First-principles data

Task: estimate the r²SCAN+rVV10 result for MgGaAlTe$_2$Se$_2$ in P1.
Answer: electron effective mass along a direction 22° from [101] 0.36 m_0, effective mass of electrons at an angle of 13° to the crystallographic b axis 0.48 m_0 and electron effective mass along a direction 7° from [1$\bar{1}$$\bar{1}$] 0.56 m_0

Q: What does DFT (r2SCAN) give for La$_2$Zn$_5$Pb in Cmcm?
A: The interband contribution to ε$_2$ at 0.5 eV is 68, the interband contribution to ε$_2$ at 0.75 eV is 41, the interband contribution to ε$_2$ at 1 eV is 31, the interband contribution to ε$_2$ at 1.25 eV is 29, the interband contribution to ε$_2$ at 1.5 eV is 28 and the interband contribution to ε$_2$ at 2 eV is 23.